DFT results

Within the study of a defect (r2SCAN+rVV10, against HSE06's band edges), an Au atom occupying a Ge lattice site in β-germanium disulphide [P21/c, monoclinic] is found to have a defect formation energy (DFE) with EF at the center of the band gap, under defect-favoring growth conditions of 1.86 eV.